compound  space group  theory  result
AgNaCl2  P4/mmm  PET-MAD-S 1.6 (machine-learned potential)  stiffness matrix element C44 9.84 GPa; Hill-averaged Poisson ratio 0.350; longitudinal wave velocity of the polycrystalline aggregate 3.846 km s⁻¹; vt (polycrystal) 1.846 km s⁻¹; elastic-constant Debye temperature TD 221.2 K
Al3IrRu4Ti2  P4mm  SevenNet-0 (machine-learned potential)  stiffness matrix element C44 68.39 GPa